LaMo2Sn2C (P4/mmm)
functional: PET-OMAD-S (machine-learned potential)
shear modulus (Hill average): 66.99 GPa
Young's modulus (Hill average): 171.8 GPa
elastic constant C11: 269.8 GPa
elastic constant C12: 73.89 GPa
elastic constant C13: 91.88 GPa
elastic constant C33: 157.4 GPa

TiCu2Ir (Fm-3m)
functional: PBEsol+SOC
density of states within about 0.2 eV of the Fermi level: 1.289 states/eV per atom
mean Fermi velocity: 2.140 10⁵ m/s

NaCaSb (F-43m)
functional: MS2
calculated band gap: 1.83 eV

In5Ga2N7 (R3m)
functional: DFT (PBEsol)
bulk modulus: 145 GPa

La2RuP (Amm2)
functional: PET-OMAD-S (machine-learned potential)
remark: doubtful: it relaxed to a cell whose proportions differ from the given one's by over 8%
lowest optical phonon at the zone centre (negative if imaginary): 51.63 cm⁻¹

TiV2Ir (F-43m)
functional: SevenNet-0 (machine-learned potential)
bulk modulus: 213 GPa

CsNaS (P-6m2)
functional: DFT-LDA
calculated band gap: 1.68 eV

Ga2SiO5 (Cmcm)
functional: HISS
calculated smallest direct gap: 6.889 eV

FeAs2 (Pnnm), at 8 GPa
functional: r2SCAN meta-GGA
shear modulus (Hill average): 142.2 GPa
Young's modulus (Hill average): 340.8 GPa
Poisson's ratio (Hill average): 0.199
longitudinal speed of sound in a polycrystal: 6.887 km/s
transverse speed of sound in a polycrystal: 4.223 km/s

SiW (P4/nmm)
functional: rSCAN
volume: 13.9 Å³/atom

RbSc2Cl7 (Cmmm), -1.5% biaxial strain in the (001) plane
functional: evGW@r2SCAN
calculated band gap: 6.47 eV

LaNiSi2 (R3m), on the lattice of SrNiSi2
functional: WC
density of states within about 0.2 eV of the Fermi level: 0.576 states/eV per atom
mean Fermi velocity: 3.517 10⁵ m/s

In2Ga2AlP5 (I-4m2)
functional: r2SCAN meta-GGA
volume: 22.4 Å³/atom

ThO2 (Fm-3m), -2.25% uniaxial strain along [111]
functional: HSE06+BSE
remark: doubtful
binding energy of the lowest direct exciton: 0.507 eV
refractive index at 589 nm with excitons: 2.186
lab value: unstrained ThO2 (thorianite, fluorite type, Fm-3m): refractive index 2.2 (at 589 nm, natural mineral, index varies)

NiRu3Cu8 (P-3m1), on the lattice of Co3NiCu8
functional: PBEsol+SOC
density of states within about 0.4 eV of the Fermi level: 0.671 states/eV per atom

SrThF6 (Fm-3m)
functional: r2SCAN meta-GGA
volume: 25.2 Å³/atom